| Crystal | Space group | System | Method | Result |
|---|---|---|---|---|
| Mo3SeTe3 | R-3 | random alloy | r2SCAN | volume per atom 25.4 Å3/atom |
| (010)-oriented ZrBaSi$_{2}$O$_{7}$ surface | P2$_{1}$/c, monoclinic | outermost layer Zr, subsurface Ba | r2SCAN | out-of-plane displacement of outer zirconium atoms (positive away from the slab centre) -0.56 Å |